DFT results

r2SCAN meta-GGA gives the (10-11) facet of hexalithium uranate (R-3m) (10.3 Å film) a surface energy of 0.52 J/m2.

HSE06 hybrid DFT gives the (0001) facet of Bi3Se3O (P6_3/m) (15.1 Å film) a work function of 3.34 eV.

vdW-DF3-opt2 gives the (100) surface of CaPt2Ga2 (P4/nmm) (8.2 Å film) a density of states within about 0.2 eV of the Fermi level of 0.469 states/eV per atom.

optB88-vdW gives SrMgIrGe2 (I-4m2) a density of states within about 0.4 eV of the Fermi level of 0.561 states/eV per atom.

HSEsol predicts that a neutral indium vacancy defect (Vac_In) (site 1 of 4) in In4Ga2P5As (Pm) (24-atom cell) (remark: doubtful: the moment doesn't fit the electron count, so bands are partly filled on this k-mesh) has a theoretical widest gap near the Fermi level of 0.538 eV, a theoretical gap between filled and empty levels of 0.000 eV, a net spin moment of the cell of 1.5 μB and a largest spin moment on one atom of 0.481 μB.

r2SCAN meta-GGA predicts that ZnGaBi (F-43m) has a longitudinal speed of sound in a polycrystal of 3.199 km/s, a transverse speed of sound in a polycrystal of 1.673 km/s and an elastic Debye temperature of 192.9 K.

HSE06 hybrid DFT predicts that a neutral selenium self-interstitial (Se_i) in Cd2Zn4S5Se (Cm) (36-atom cell) has a theoretical widest gap near the Fermi level of 2.160 eV and a theoretical gap between filled and empty levels of 2.160 eV.

SevenNet-l3i5+D3(BJ) (machine-learned potential) gives In6Ga4As5P3Sb2 (Cm) a formation energy of -0.16 eV/atom.